Calculated properties

crystal, space group, system, functional, remark, result, experiment
tetragonal ordered Hg0.5Cd0.5Te, I-42d, temperature: 300, r2SCAN meta-GGA, -, "κL along the highest-κ direction at 300 K (r2SCAN, BTE) 0.91 W/(m·K); κL (avg., isotopically pure, 300 K, r2SCAN-BTE) 0.86 W/(m·K); 4ph scattering rate Γ_4ph normalised by the total rate for heat-carrying modes at 300 K (BTE with r2SCAN force constants) 36.0 %; Λ at κ_cum/κL = 0.5 (r2SCAN phonon BTE, 300 K) 46.1 nm; κph,a (300 K, r2SCAN BTE) 0.83 W/(m·K); phonon thermal conductivity along b at 300 K from r²SCAN Boltzmann transport calculations 0.83 W/(m·K)", -
tetragonal MoC, I4_1md, temperature: 300, r2SCAN meta-GGA, "without scattering by electrons; metallic, and in good metals electrons carry most of the heat; the lattice part leaves out scattering by electrons, so may be too high", "κL along the highest-κ direction at 300 K (r2SCAN, BTE) 138.13 W/(m·K); κL (avg., isotopically pure, 300 K, r2SCAN-BTE) 228.32 W/(m·K); κph,a (300 K, r2SCAN BTE) 138.13 W/(m·K); phonon thermal conductivity along b at 300 K from r²SCAN Boltzmann transport calculations 138.13 W/(m·K); κph ∥ c (300 K, BTE, r2SCAN) 101.72 W/(m·K)", -
trigonal TlCu2SbS4, P3_121, temperature: 300, r2SCAN meta-GGA, -, "κL along the highest-κ direction at 300 K (r2SCAN, BTE) 0.76 W/(m·K); κL (avg., isotopically pure, 300 K, r2SCAN-BTE) 0.74 W/(m·K); 4ph scattering rate Γ_4ph normalised by the total rate for heat-carrying modes at 300 K (BTE with r2SCAN force constants) 9.8 %; Λ at κ_cum/κL = 0.5 (r2SCAN phonon BTE, 300 K) 39.0 nm; κph,a (300 K, r2SCAN BTE) 0.76 W/(m·K); phonon thermal conductivity along b at 300 K from r²SCAN Boltzmann transport calculations 0.76 W/(m·K)", -
ZnGeTeO6, P312, -, r2SCAN meta-GGA, -, "κL along the highest-κ direction at 300 K (r2SCAN, BTE) 8.81 W/(m·K)", -
MgAlSbTe, R3m, temperature: 300, r²SCAN+rVV10, -, "κL along the highest-κ direction at 300 K (r2SCAN, BTE) 18.70 W/(m·K); κL (avg., isotopically pure, 300 K, r2SCAN-BTE) 17.49 W/(m·K); 4ph share of heat-carrying phonon scattering at T = 300 K in vdW-corrected r2SCAN 19 %; Λ at κ_cum/κL = 0.5 (r2SCAN phonon BTE, 300 K) 90.8 nm; κph,a (300 K, r2SCAN BTE) 18.70 W/(m·K); phonon thermal conductivity along b at 300 K from r²SCAN Boltzmann transport calculations 18.70 W/(m·K)", -
AlN, -, temperature: 300, r2SCAN meta-GGA, -, "κL along the highest-κ direction at 300 K (r2SCAN, BTE) 349.28 W/(m·K); κL (avg., isotopically pure, 300 K, r2SCAN-BTE) 337.01 W/(m·K); 4ph scattering rate Γ_4ph normalised by the total rate for heat-carrying modes at 300 K (BTE with r2SCAN force constants) 2.0 %; Λ at κ_cum/κL = 0.5 (r2SCAN phonon BTE, 300 K) 272.8 nm; κph,a (300 K, r2SCAN BTE) 349.28 W/(m·K); phonon thermal conductivity along b at 300 K from r²SCAN Boltzmann transport calculations 349.28 W/(m·K)", thermal conductivity = 285 W/(m K) (hexagonal)
tetragonal ZnSb2, P4_12_12, temperature: 300, r2SCAN meta-GGA, -, "κL along the highest-κ direction at 300 K (r2SCAN, BTE) 7.07 W/(m·K); κL (avg., isotopically pure, 300 K, r2SCAN-BTE) 6.51 W/(m·K); 4ph scattering rate Γ_4ph normalised by the total rate for heat-carrying modes at 300 K (BTE with r2SCAN force constants) 8.4 %; Λ at κ_cum/κL = 0.5 (r2SCAN phonon BTE, 300 K) 185.4 nm; κph,a (300 K, r2SCAN BTE) 7.07 W/(m·K); phonon thermal conductivity along b at 300 K from r²SCAN Boltzmann transport calculations 7.07 W/(m·K)", -
Zr2Co2SnTe, P-4m2, "temperature: 300, grain: 50", r²SCAN+rVV10, -, "κL along the highest-κ direction at 300 K (r2SCAN, BTE) 20.82 W/(m·K); κL (avg., isotopically pure, 300 K, r2SCAN-BTE) 22.07 W/(m·K); 4ph scattering rate Γ_4ph normalised by the total rate for heat-carrying modes at 300 K (BTE with r2SCAN force constants) 4.3 %; Λ at κ_cum/κL = 0.5 (r2SCAN phonon BTE, 300 K) 38.5 nm; κph,a (300 K, r2SCAN BTE) 20.36 W/(m·K); phonon thermal conductivity along b at 300 K from r²SCAN Boltzmann transport calculations 20.36 W/(m·K)", -
tetragonal ordered InAs0.5P0.5, P-4m2, -, r²SCAN+rVV10, -, "κL along the highest-κ direction at 300 K (r2SCAN, BTE) 38.68 W/(m·K)", -
orthorhombic Be2B2O5, Pna2_1, temperature: 300, r2SCAN meta-GGA, -, "κL along the highest-κ direction at 300 K (r2SCAN, BTE) 99.33 W/(m·K); κL (avg., isotopically pure, 300 K, r2SCAN-BTE) 82.35 W/(m·K); 4ph scattering rate Γ_4ph normalised by the total rate for heat-carrying modes at 300 K (BTE with r2SCAN force constants) 1.4 %; Λ at κ_cum/κL = 0.5 (r2SCAN phonon BTE, 300 K) 192.5 nm; κph,a (300 K, r2SCAN BTE) 81.12 W/(m·K); phonon thermal conductivity along b at 300 K from r²SCAN Boltzmann transport calculations 62.41 W/(m·K)", -
trigonal GeSi5, P-3m1, -, r²SCAN+rVV10, -, "κL along the highest-κ direction at 300 K (r2SCAN, BTE) 84.00 W/(m·K)", -
raspite (PbWO4), P2_1/c, -, r2SCAN meta-GGA, -, "κL along the highest-κ direction at 300 K (r2SCAN, BTE) 1.81 W/(m·K)", -